Simulation summary

We ran DFT-r2SCAN on SrBaTe₂ (P4/mmm) and found that its bulk modulus B is 33 GPa.